Computed values

Formula  Space group  Method  Remark  Result
tetragonal ZrAu₄  I4/m  HSEsol+SOC  -  V/N 17.3 Å³ per atom
hexagonal Cs₄RbKP₂  P-6m2  TPSS  doubtful: it includes the strain energy of another functional's geometry  formation enthalpy -0.20 eV/atom